Computed values

crystal & symmetry & functional & elastic shear modulus [GPa] & modulus of elasticity [GPa] \\
\hline
orthorhombic Pt$_4$AlSnGe$_2$ & Cmc2$_1$, orthorhombic & r2SCAN meta-GGA & 57 & 153 \\
rhombohedral Sr$_4$Ti$_3$GeO$_{12}$ & R-3m, rhombohedral & r2SCAN meta-GGA & 124 & 306 \\
monoclinic Pr$_4$Ru$_3$Rh$_{12}$Hg$_9$B$_8$ & C2/m, monoclinic & r2SCAN meta-GGA & 29 & 79 \\
rhombohedral Hg$_2$CdZnTe$_4$ & R3m, rhombohedral & r2SCAN+rVV10 & 15 & 41 \\
orthorhombic CaPoO$_3$ & Pna2$_1$, orthorhombic & r2SCAN meta-GGA & 35 & 89 \\
SnWO4 & P21/c & r2SCAN meta-GGA & 30 & 76 \\
triclinic Ca$_2$CoMnSi$_2$O$_{10}$ & P-1, triclinic & r2SCAN meta-GGA & 80 & 202 \\
Hf8In4N5 & P-3m1 & r2SCAN meta-GGA & 92 & 232 \\
LuZr2TaPbC3 & R-3m & r2SCAN meta-GGA & 103 & 254 \\
Zr$_3$AlC$_2$ MAX phase & - & r2SCAN meta-GGA & 113 & 271 \\
orthorhombic TaNiTe$_2$ & Pmna, orthorhombic & r2SCAN meta-GGA & 15 & 40 \\
rhombohedral TlPrS$_2$ & R-3m, rhombohedral & r2SCAN+rVV10 & 26 & 66 \\
triclinic AlSbI$_4$Br$_2$ & P-1, triclinic & r2SCAN+rVV10 & 4 & 12 \\
triclinic Nb$_5$Sb$_9$Se$_{20}$ & P1, triclinic & r2SCAN+D4 & 11 & 30 \\
La2O2(SO4) & C2/c & r2SCAN meta-GGA & 41 & 110 \\
Ba4Ir2O9 & P-3m1 & r2SCAN meta-GGA & 51 & 129 \\
cubic Cs$_2$BaCaH$_6$ & Fm-3m, cubic & r2SCAN meta-GGA & 14 & 33 \\
orthorhombic BaCe$_2$ZrN$_4$ & Cmmm, orthorhombic & r2SCAN meta-GGA & 81 & 203 \\
triclinic Al$_2$Ge$_5$O$_{13}$ & P-1, triclinic & r2SCAN+rVV10 & 144 & 363 \\
tetragonal K$_2$Ni$_4$CuSn$_3$ & I4/mmm, tetragonal & r2SCAN+rVV10 & 10 & 26 \\
tetragonal Co$_3$BeAl$_2$ & P4/mmm, tetragonal & r2SCAN meta-GGA & 143 & 347 \\
monoclinic SiPSe & P2$_1$, monoclinic & r2SCAN+rVV10 & 19 & 45 \\
rhombohedral Ti$_3$Au$_2$C$_2$Sb & R3m, rhombohedral & r2SCAN meta-GGA & 61 & 159 \\
VO2Cl & P4/n & r2SCAN+rVV10 & 17 & 44 \\